Crystal	System	Method	Remark	Result
alpha-quartz SiO2	H–Hf defect pair (H_i–Hf_Si), total magnetization (μB): 1 for q = 0, 0 for q = -1, metastable minimum for q = 0	DD-r2SCAN	one charge is never the lowest (negative U); one vibration describes it poorly; such barriers missed their lab check, and real ones can be far lower	classical electron-capture energy barrier from the crossing of the configuration-coordinate curves, initial charge 0 0.65 eV; electron capture barrier from Marcus theory (initial charge state 0) 0.42 eV; hole capture barrier from Marcus theory (initial charge state -1) 0.95 eV
amorphous InGaZnO4 of low density (5.53 g/cm³)	O atom (bonded to 1 Ga and 2 Zn; 3.91 Å from the defect) at interstitial H (charge +1; as a hydroxyl; nearest metals In at 2.5 Å, Zn at 2.6 Å, Zn at 2.8 Å, Ga at 2.9 Å and Zn at 3.2 Å)	r2SCAN	such values missed their lab check; a learned potential made the glass	¹⁷O C_Q 4.68 MHz; quadrupolar asymmetry parameter ηQ 0.46